First-principles data

Q: What does rev-vdW-DF2 give for Ta(C2H5)(CH3)3Cl* → Ta(CH3)3Cl* + C2H5* on Al-terminated Al3Ta(110)?
A: The TS Ta···C distance (bond cleavage) is 2.98 Å, the magnitude of the imaginary vibrational wavenumber at the saddle point, slab kept rigid is 90 cm⁻¹, the net atomic Bader charges summed over the adsorbate in the transition state is -1.98 e and the zero-point vibrational energy correction to the forward reaction barrier is -0.01 eV.